Simulation summary

crystal; case; method; remark; result
aqueous etch step in which HF breaks the Si-N bond of Si(OH)₂-NH in silicon nitride modeled as the ring cluster Si(OH)₂NH(SiH₂NH)₃; plus 3 explicit H2O, etchant conc. 1 M, proceeding associatively; LC-ωPBE-D3(BJ)/SMD//B3LYP-D4; "this method missed its lab check; ωB97M-V's Si-N barriers are far below those from measured etch rates"; "Gibbs energy of activation at 25 °C taken as the largest increase from the reactants or any preceding minimum 46.1 kJ/mol; log10 of the per-bond transition state theory rate in s⁻¹ at 25 °C in 1 M etchant 4.7"
slab model of the antipolar orthorhombic Pbca ZrO₂ (211) surface (free-standing, 5 cation layers); indices for (a, b, c) = (10.1, 5.3, 5.1) Å, 4 H₂O(ads) per 91 Å² on each side; r²SCAN+rVV10; not checked against measurements; "d_1,2 (cation layers numbered from the surface, mean of both surfaces) 2.962 Å; d_2,3 (cation layers numbered from the surface, mean of both surfaces) 2.957 Å"
a-Al₂O₃ (7.2 OH/nm²); "C atom (in C12H31N4W; bonded to 3 H and C; one of 6 alike) of reacted W(NtBu)2(NMe2)2 (turned into C12H31N4W (with H from the slab, on O)), θ = 0.45 nm⁻²"; HSE06 ΔSCF on r²SCAN+rVV10 geometries; "not checked against measurements; one small patch, and a learned potential made the glass; the surface is metastable, as it has a lower form; other products may be lower"; core-level C 1s binding-energy shift (relative to C bonded to 3 H and C in gaseous W(NtBu)2(NMe2)2) 0.39 eV
amorphous HfO2 with 6.7 OH per nm²; "reaction O-H* + HfCp(NMe2)3 → O-Hf(C5H5)(NMe2)2* + HNMe2 (HfCp(NMe2)3 = (cyclopentadienyl)tris(dimethylamido)hafnium) at a full inhibitor layer of (dimethylamino)trimethylsilane (bound by SiMe3(NMe2) + H* → SiC3H9* + C2H7N; 2.5 per nm²), 1.19 nm² cell, gas at 10 Pa"; transition-state theory on rev-vdW-DF2//r²SCAN+rVV10; "not checked against measurements; a surface atom is drawn up, over an unknown barrier; an unconfirmed saddle; one patch of a glass that a learned potential made; other bonds change too; the separated products may be too high; with estimated vibrations"; "log10 of the net rate per site in s⁻¹ at 150 °C, ignoring competing reactions -24.4; log10 of the net rate per site in s⁻¹ at 250 °C, ignoring competing reactions -21.1; log10 of the net rate per site in s⁻¹ at 350 °C, ignoring competing reactions -18.9"
Ru(Me-amd)2(CO)2 adsorbed on Ru(0001); Me-amd: N,N'-dimethylacetamidinate; optB88-vdW//rev-vdW-DF2; the same calculation in rev-vdW-DF2 missed its lab check; "adsorption energy (negative values indicate binding) -3.50 eV; reaction energy of formation from solid ruthenium and the gases CH₄, NH₃, H₂O and H₂ 9.18 eV"
O-site vacancy in an amorphous InGaZnO₄ model cooled at 3 K/ps; number of atoms: 168, sample index: 1, Fermi level: CBM, reference: ½O₂; HSE06 (relaxed in HSE06); "a learned potential made the glass; not checked against measurements"; E_form (q = 0, most stable site) 2.67 eV
gaseous tricarbonyl(1,3-cyclohexadiene)ruthenium (Ru(chd)(CO)3); Ru atom (bonded to 7 C), isolated molecular species; r²SCAN ΔSCF on r²SCAN+rVV10 geometries; "its lab check passed, but lacked some of these elements; less sure for a transition metal in a compound"; "core-level Ru 3d5/2 binding-energy shift (relative to Ru bonded to 10 C in gaseous RuCp2) 1.65 eV; initial-state part of the Ru 3d5/2 shift (relative to Ru bonded to 10 C in gaseous RuCp2) 1.96 eV; final-state (screening) part of the Ru 3d5/2 shift (relative to Ru bonded to 10 C in gaseous RuCp2) -0.31 eV"
surface-fluorinated β-Ga₂O₃(010), 11.6 F nm⁻²; ligand transfer F* + Zn(C2H5)2 → C2H5* + ZnF(C2H5), which hands C2H5 to a top Ga atom (originally bonded to 3 F and 2 O), 1.37 nm² surface cell; RPBE//r²SCAN+rVV10; "not checked against measurements; the surface is metastable, as it has a lower form"; "final-state energy before desorption, relative to the separated reactants -0.26 eV; ΔE (separated reactants → separated products, most stable surface structure found) -0.60 eV"
AlN(0001) with three NH₂ and one NH₃ per four outermost Al atoms, one on each; "surface N atom (bonded to 2 H and Al, and to Al of the adsorbate; donating an H bond to N; level with the adsorbate-free surface's top heavy atom; one of 3 alike) beside intact adsorbed AlCl3, θ = 1.00 nm⁻²"; PBEsol ΔSCF on r²SCAN+rVV10 geometries; "its lab check passed, but had no case like this; the slab has an unscreened polarization field; the slab's own field lowers the top's lines by roughly 0.55 eV against the substrate's"; "N 1s BE (vs. E_vac of the adsorbate-free surface, one-point calibration to experiment) 401.95 eV; N 1s binding energy shift relative to the substrate peak 1.11 eV"
SiCl4 adsorbed on bare Nb(110); coverage 0.81 per nm², reacted: split into SiCl (on Nb) and 3 × Cl (on Nb), 3 Si-Cl bonds opened; rev-vdW-DF2; "the same calculation in r2SCAN+rVV10 missed its lab check; other products may be lower"; reactive adsorption energy from the gas (negative if exothermic) -6.48 eV
the aqueous conversion of [Fe(C2H7NO)(H2O)5]³⁺ (octahedral, sextet, ligand bound by 1 alcohol O, protonated at amine N) to [Fe(C2H8NO)(OH)(H2O)4]³⁺ (octahedral, sextet, ligand bound by 1 alcohol OH, protonated at amine N and coordinated alcohol O); "balanced by liquid water; ligand, in any protonation state: ethanolamine"; r²SCAN-D4/SMD//B3LYP-D4 with no outer waters; not checked against measurements; standard Gibbs free energy change at 25 °C 10.4 kJ/mol
α-cristobalite SiO2(101) with 4.9 Cl per nm²; "reaction BuSH → SBu* + H* (by S-H scission, opening one of the surface's Si-O bonds; BuSH = butanethiol), 1.63 nm² cell, gas at 10 Pa"; transition-state theory on r²SCAN+rVV10; "this method missed its lab check on sticking probabilities; a lower path may exist; the product can fall back, so it assumes a further step that takes 1 s; with estimated vibrations"; "log10 of the net rate per site in s⁻¹ at 150 °C, ignoring competing reactions -26.3; log10 of the net rate per site in s⁻¹ at 250 °C, ignoring competing reactions -24.0; log10 of the net rate per site in s⁻¹ at 350 °C, ignoring competing reactions -22.5; log10 of the net rate per site in s⁻¹ at 450 °C, ignoring competing reactions -21.3"
CH₃C* -> CH₂C* + H* on RhSi(011) with the MnP structure, Si-terminated, in the b < a < c setting; -; rev-vdW-DF2; not checked against measurements; ΔrE for separately adsorbed species -0.04 eV
pristine monolayer hexagonal BN (h-BN), free-standing, with a single platinum atom on it; -; RPBE on r²SCAN+rVV10 geometries; the same calculation in r2SCAN+rVV10 missed its lab check; "binding energy at the global-minimum site with respect to the free atom, positive if bound 1.03 eV; transition-state energy for penetration relative to the free atom 4.22 eV"
W at the bcc Mo Σ9 (221)[1-10] symmetric tilt GB; solute at its minimum-energy site, area per solute 0.89 nm²; r²SCAN; -; "distance from the W solute to the nearest Mo atom 2.72 Å; net Bader charge of the W solute -0.15 e; atomic volume of the W solute (Voronoi) 15.7 Å3"
aluminum and tantalum co-doped tetragonal-phase ZrO₂ (P42/nmc), at 6.25% and 6.25% of cation sites, respectively; epitaxially strained to the (001) plane of the polar phase at 0% biaxial strain, in its own lowest-energy orientation, single Zr₂₈Al₂Ta₂O₆₄ SQS; r²SCAN+rVV10; the tetragonal cell is distorted, and is tetragonal only on average; "effective coordination number around O 3.0; average bond length of O 2.094 Å"